First-principles data

According to one-shot HSE06 on r2SCAN+rVV10 orbitals and geometries, a substrate-free Hf0.5Zr0.5O2 film 8 cation layers thick, cut parallel to the (110) plane of the monoclinic P21/c crystal (Hf and Zr in alternate planes, with 1 HF taken up on each face per 38 Å² cell) (remark: not checked against measurements) has a surface energy (mean of both faces, relative to the crystal and free HF at 0 K) of 0.5 J/m², an energy relative to the bulk monoclinic (P21/c) phase and free HF at 0 K of 135.0 meV per cation, an energy of the crystal that it was cut from relative to the bulk monoclinic (P21/c) phase of 0.1 meV per cation and an energy change from the bare film (per HF taken up, negative if favorable) of -2.362 eV.
According to PBEsol on r2SCAN+rVV10 geometries, a free-standing (001) film of 6 cation layers cut from α-PbO2-type (Pbcn) TiO2 (indexed on a 4.5 × 5.5 × 4.9 Å cell, 2×1 cell, with 3 H2O taken up on each face per 50 Å² cell) (remark: not checked against measurements; sensitive to the arrangement of H) has a magnitude of the difference between its faces' vacuum levels of 0.00 eV.
At the ωB97M-V//ωB97X-D3(BJ) level, the gas-phase dissociation RuH(iPr-amd)(CO)2⁺ → Ru(iPr-amd)(CO)2 + H⁺ (iPr-amd: N,N'-diisopropylacetamidinato) (remark: not checked against measurements) shows a dissociation energy at 0 K of 9.24 eV.
At the optB88-vdW//rev-vdW-DF2 level, SiH3 on Me-amd-precovered Ru(0001) (3.1 Me-amd/nm²) (1.59 nm² cell, Me-amd: N,N'-dimethylacetamidinate) (remark: the same calculation in rev-vdW-DF2 missed its lab check on clean surfaces) shows a formation energy (against SiH4(g) and H2(g)) of -1.80 eV.
At the HSE06-D3(BJ)//r2SCAN+rVV10 with a ωB97M-V cluster correction level, the reaction Ge-O-H* + SiH3(NiPr2) → Ge-O-SiH3* + HNiPr2 (next cycle's ligand exchange; following O-H* + GeCl4 → O-GeCl3* + HCl and then O-GeCl3* + H2O → O-GeCl2(OH)* + HCl and then O-GeCl2(OH)* + H2O → O-GeCl(OH)2* + HCl and then O-GeCl(OH)2* + H2O → O-Ge(OH)3* + HCl; the grafted Ge is bonded to one O of the surface) on α-cristobalite SiO2(101) surface with 4.9 single silanol groups/nm² (1.63 nm² cell) (remark: r2SCAN+rVV10 missed its lab check on barriers; a higher saddle may lie on the way; the saddle covers only a later part of the step) shows an activation barrier (largest rise from a minimum to a saddle) of 0.30 eV, a transition-state energy (relative to the separated reactants) of -0.64 eV and an overall barrier (largest rise from any state to a later one, desorption included) of 0.68 eV.
At the DD-PBE0 on HSE06 geometries level, the zinc-vacancy pair (Zn_Ga–Vac_O) in indium gallium zinc oxide [No. 10] (Ga and Zn ordered in rows, charge 0, spin 1/2, on the O site with 2 Ga and 2 Zn at a mean 1.99 Å, about Cs symmetry, nucleus: In with 6 O at 2.15 to 2.21 Å, 3.57 Å from the atom with the most spin, mean of 2 alike) (remark: this charge is never the stable one) shows a quadrupole coupling eQVzz/h of ¹¹⁵In of 142 MHz and a net spin on the atom (in its Voronoi cell) of 0.003 electrons.
According to r²SCAN, the strontium-vacancy pair (Sr_Hf–Vac_O) in monoclinic hafnium dioxide [No. 14] (charge -2, on the O site with 3 Hf at 2.04 to 2.14 Å, atom: Hf with 6 O at 2.07 to 2.38 Å, 2.0 Å from the defect) (remark: the vacancy's electrons may be shared out unevenly) has a Bader charge of Hf (ground state) of 1.97 e and a change in the Bader charge of Hf (from the perfect crystal) of -0.68 e.
At the RPBE//rev-vdW-DF2 level, an adlayer of CH3O on Rh(100) (1.16 nm² cell) shows a mean formation energy per adsorbate (8.6 per nm², against CH4(g), H2O(g) and H2(g)) of 1.92 eV and a mean formation energy per adsorbate (10.3 per nm², against CH4(g), H2O(g) and H2(g)) of 2.25 eV.